HISS predicts that F on O's site in amorphous Ga-Zn oxide (Ga:Zn = 1:2) (at an O site originally bonded to Ga at 1.82 Å, Zn at 1.92 Å, Zn at 1.99 Å) (remark: a learned potential made the glass; not checked against measurements; one site in one model) has a Fermi level, counted upwards from the conduction band minimum, at which the ion takes two electrons and parts into a neutral O vacancy and a distant ion (charge +1) of 0.00 eV.
r2SCAN+rVV10//rev-vdW-DF2 gives MeCp-precovered Ru(0001) (1.9 ligands/nm²) with adsorbed CH₃CH₂O (surface cell area 1.59 nm²) (remark: the same calculation in rev-vdW-DF2 missed its lab check on clean surfaces; the clean surface's cell may differ in width) an adsorption energy difference from the bare surface (positive if weaker) of 0.13 eV.
transition-state theory with Eckart tunneling on ωB97M-V//ωB97X-D3(BJ) predicts that the gas-phase conversion of SiH₂I₂ to SiH₂ISiHCl₂ via silylation by SiH₂Cl₂ with release of HI (remark: not checked against measurements) has a log₁₀ of the rate coefficient in cm³ molecule⁻¹ s⁻¹ at 100 °C in the high-pressure limit of -45.4, a log₁₀ of the rate coefficient in cm³ molecule⁻¹ s⁻¹ at 200 °C in the high-pressure limit of -38.9, a log₁₀ of the rate coefficient in cm³ molecule⁻¹ s⁻¹ at 300 °C in the high-pressure limit of -34.6 and a log₁₀ of the rate coefficient in cm³ molecule⁻¹ s⁻¹ at 400 °C in the high-pressure limit of -31.5.
DD-r2SCAN gives a vacant Ga site neighboring a F interstitial defect (Va_Ga–Fᵢ) in wurtzite GaN (space group P6₃mc) (total spin moment of 0 μB in the -2 charge state and 1 μB in the -3 charge state) (remark: a lower electronic state was found; one charge is never the lowest (negative U); one vibration describes it poorly; such values missed their lab check) a Huang–Rhys factor on the q = -2 potential energy surface, starting from the q = -3 structure of 77, an effective phonon energy ħΩ in charge state -2, along the -2/-3 configuration coordinate of 29 meV and an effective phonon energy ħΩ in charge state -3, along the -2/-3 configuration coordinate of 33 meV.
dielectric-dependent r2SCAN hybrid on r2SCAN geometries gives substitutional N on the O site at a pure-edge threading dislocation (b = a) in OZn (space group P6₃mc) (Burgers vector 1/3⟨11-20⟩, line along [0001], glide plane (1-100), core structure: 8 ring, one defect per 10.4 Å of line) (remark: the same calculation in r2SCAN missed its lab check in Si) a binding energy to the dislocation (positive = attractive) for a mid-gap Fermi level, charge state -1 at the core and 0 in the bulk of 0.56 eV.
DFT (PBEsol) predicts that the band of the Si-N stretch of NH2 bonded to Si (mixed with the rock of CH3 bonded to Si; one mode per cell) at the reacting site after the step N-H* + SiMe3Cl → N-SiMe3* + HCl on NH₂/NH-terminated β-Si₃N₄(0001) (6.0 NH₂ nm⁻², 6.0 NH nm⁻²) (cell area 1.5 nm²) (remark: not checked against measurements; the product may have lower forms) has an absolute IR intensity A per cell (E-field perpendicular to the surface) of 9.7 km/mol.
PBEsol on HSE06 geometries predicts that an N vacancy with added 2 H (charge 0; spin moment 1 μB; 0.3 Å into the amorphous SiO2 from the interface; nearest its centre are O at 1.5 Å, H at 1.7 Å and H at 2.2 Å) in a stack of SiO₂ on (1-100) GaN (remark: atoms' shifts narrowly missed their lab check; one small model of the interface; atoms move off their sites; a lower structure may be missing) has a change in initial-state O 1s binding energy caused by the defect at one atom 3.5 Å from its centre of 0.05 eV, a change in initial-state O 1s binding energy caused by the defect at one atom 3.8 Å from its centre of 0.42 eV, a change in initial-state N 1s binding energy caused by the defect at one atom 3.9 Å from its centre of -0.13 eV, a change in initial-state Ga 2p binding energy caused by the defect at one atom 3.9 Å from its centre of -0.10 eV, a change in initial-state O 1s binding energy caused by the defect at one atom 4.8 Å from its centre of 0.17 eV and a change in initial-state N 1s binding energy caused by the defect at one atom 4.8 Å from its centre of -0.12 eV.
optB86b-vdW on r2SCAN geometries gives vacancy-mediated Cd diffusion in CMo₂ (space group Pbcn) (substituting for Mo, with an Mo vacancy partner, cell setting a < c < b) (remark: not checked against measurements) an impurity–vacancy binding energy (positive if attractive) of 0.65 eV.
DFT (r2SCAN) gives a W dopant on a Mo site (WMo) in MoP (space group P-6m2) (remark: not checked against measurements) a solution energy of W relative to bulk W and bulk Mo of 0.53 eV.
r2SCAN+rVV10 predicts that the reaction O-H* + BEt3 → O-BEt2* + C2H6 (first ligand exchange) on α-cristobalite SiO₂(101) with a single-silanol surface concentration of 4.9 × 10¹⁴ cm⁻² (1.63 nm² supercell) has a length of the newly formed B–O bond in the product of 1.38 Å.
DFT (r2SCAN) predicts that H_i in a-In-Mg-Zn-O (In:Mg:Zn = 3:1:2) (q = -1, H attached to an O that binds Zn at 2.01 Å, Zn at 2.05 Å and In at 2.26 Å, with the second-nearest O 2.3 Å from H) (remark: a learned potential made the glass; this method's wavenumbers just missed their lab check) has a ν_O-H (harmonic) of 3624 1/cm, a bond length d(O-H) of 0.972 Å and a QB(H) of 0.57 e.
PBEsol on HSE06 geometries predicts that a H interstitial defect (Hᵢ) in ZB InP (charge 0, spin 1/2, about C3v symmetry, nucleus: P with 4 In at 2.55 to 2.58 Å, 2.58 Å from the atom with the most spin, mean of 3 alike) (remark: this charge is never the stable one) has a Voronoi spin population of the atom of 0.066 electrons.